Calculated properties

When an In atom (bonded to 5 O and 1 H; to 6 O without the defect; 2.25 Å from the defect) at an O vacancy holding one H (charge -1; as H on metal; the missing O was bonded to 3 In and 1 Ga; nearest metals Ga at 1.5 Å, Zn at 1.9 Å, Ga at 2.2 Å, Zn at 3.2 Å and Ga at 3.3 Å) in am-InGaZnO₄ is calculated with LAK on r2SCAN geometries (remark: such values missed their lab check, which had only other elements; a learned potential made the glass; metals trap two of the electrons, and in HSE06 such forms are almost never as stable as charge +1), the ¹¹⁵In nuclear quadrupole coupling constant (C_Q) is 84 MHz. When an In atom (bonded to 5 O at 2.09 to 2.54 Å) in non-crystalline In–Ga–Zn oxide with [In]:[Ga]:[Zn] = 5:1:6 (melt-quench model no. 1, without defects) is calculated with r2SCAN (remark: such values missed their lab check, which had only other elements; a learned potential made the glass), the ¹¹⁵In nuclear quadrupole coupling constant (C_Q) is 280 MHz and the electric field gradient asymmetry parameter is 0.73. We ran r2SCAN on an In atom (bonded to 6 O; to 5 O without the defect; 2.87 Å from the defect) at interstitial H (charge -1; as a hydroxyl; nearest metals In at 2.7 Å, In at 2.8 Å, In at 2.9 Å, Ga at 2.9 Å and Ga at 2.9 Å) in non-crystalline In–Ga–Zn oxide with [In]:[Ga]:[Zn] = 2:1:1 (remark: such values missed their lab check, which had only other elements; a learned potential made the glass; metals trap two of the electrons, and in HSE06 such forms are almost never as stable as charge +1; includes a lasting rearrangement of the glass; the sign means little, as η is near 1) and found that its ¹¹⁵In nuclear quadrupole coupling constant (C_Q) is -247 MHz and its electric field gradient asymmetry parameter is 0.90. When an In atom (bonded to 6 O; 3.92 Å from the defect) at interstitial H (charge -1; as H on metal; nearest metals Zn at 1.6 Å, Zn at 1.9 Å, Zn at 2.1 Å, Zn at 2.3 Å and Zn at 3.0 Å) in non-crystalline In–Ga–Zn oxide with [In]:[Ga]:[Zn] = 2:1:3 is calculated with HSE06 on r2SCAN geometries (remark: such values missed their lab check, which had only other elements; a learned potential made the glass; usually not the lowest form at this charge), the ¹¹⁵In nuclear quadrupole coupling constant (C_Q) is -135 MHz. When an In atom (bonded to 6 O; to 5 O without the defect; 3.86 Å from the defect) at interstitial H (charge -1; as a hydroxyl; nearest metals In at 2.4 Å, In at 2.5 Å, In at 2.6 Å, In at 2.8 Å and In at 3.1 Å) in amorphous In2O3 is calculated with LAK on r2SCAN geometries (remark: such values missed their lab check, which had only other elements; a learned potential made the glass; the structure isn't a minimum in HSE06; metals trap two of the electrons, and in HSE06 such forms are almost never as stable as charge +1; includes a lasting rearrangement of the glass; the sign means little, as η is near 1), the ¹¹⁵In nuclear quadrupole coupling constant (C_Q) is 172 MHz. When an In atom (bonded to 4 O; 3.06 Å from the defect) at interstitial H (charge -1; as a hydroxyl; nearest metals In at 2.6 Å, In at 2.7 Å, In at 3.0 Å, In at 3.0 Å and In at 3.1 Å) in amorphous In-Ga-Zn oxide (In:Ga:Zn = 3:1:2) is calculated with r2SCAN (remark: such values missed their lab check, which had only other elements; a learned potential made the glass; the structure isn't a minimum in HSE06; it may ionize in a larger cell; metals trap two of the electrons, and in HSE06 such forms are almost never as stable as charge +1; includes a lasting rearrangement of the glass), the ¹¹⁵In nuclear quadrupole coupling constant (C_Q) is -470 MHz and the electric field gradient asymmetry parameter is 0.35.